Computed values

With DFT-HSE06, we obtain for BaPb4Te5 [Immm, #71] a calculated band-gap energy of 1.65 eV.
With DFT (LDA), we obtain for Pt2NiGa [P4/mmm] a ΔEf of -0.45 eV atom⁻¹.